Calculated properties

At the PET-OMat-S (machine-learned potential) level, CCo2RuSc (#123) shows a frequency of the lowest Γ-point optical mode (negative values denote imaginary frequencies) of 146.9 cm⁻¹. At the PET-OMAD-S+D3(BJ) (machine-learned potential) level, 3R-InSe (sheared by +4.5% between the [1-100] and [0001] axes) shows a frequency of the lowest Γ-point optical mode (negative values denote imaginary frequencies) of 37.18 cm⁻¹. At the GGA-PBEsol level, O6Ra2SeZn (#225) shows a frequency of the lowest Γ-point optical mode (negative values denote imaginary frequencies) of 86.29 cm⁻¹. At the r²SCAN level, In4BAs2PSb2 (Cm) (-2.4% biaxial strain in the (001) plane) shows a frequency of the lowest Γ-point optical mode (negative values denote imaginary frequencies) of 32.03 cm⁻¹. At the HSE level, AlCo2Si (#225) shows a frequency of the lowest Γ-point optical mode (negative values denote imaginary frequencies) of 257.3 cm⁻¹. At the HSE level, Co2HfSi2 (I4/mmm) (+0.75% biaxial strain in the (100) plane) shows a frequency of the lowest Γ-point optical mode (negative values denote imaginary frequencies) of 138.3 cm⁻¹. According to MEAM (force field), VPd3 (Pm-3m) (+0.75% uniaxial strain along [111]) (remark: not the ground state) has a frequency of the lowest Γ-point optical mode (negative values denote imaginary frequencies) of 141.9 cm⁻¹. At the HSE level, monoclinic O3Y2 (+2.25% strain applied along the [100] axis) shows a frequency of the lowest Γ-point optical mode (negative values denote imaginary frequencies) of 93.21 cm⁻¹. According to GGA-PBEsol, RbPdH3 (P63/mmc) has a frequency of the lowest Γ-point optical mode (negative values denote imaginary frequencies) of 37.82 cm⁻¹. According to MACE-MPA-0 (machine-learned potential), NiRu2W (#123) (+2% strain applied along the [001] axis) has a frequency of the lowest Γ-point optical mode (negative values denote imaginary frequencies) of 109.7 cm⁻¹. According to r2SCAN+rVV10, 1T-MnSe2 (under biaxial strain of +1.5% in the (0001) plane) has a frequency of the lowest Γ-point optical mode (negative values denote imaginary frequencies) of 137.8 cm⁻¹. At the r2SCAN+D3(BJ) level, I2Lu2Pb (#166) (under biaxial strain of -0.75% in the (0001) plane) shows a frequency of the lowest Γ-point optical mode (negative values denote imaginary frequencies) of 56.16 cm⁻¹.